Simulation summary

As2Se3 in C2/m, interstitial Li | DD-RSH-CAM (remark: this charge state isn't settled) | shortest Li–Se bond length, q = -1: 2.67 Å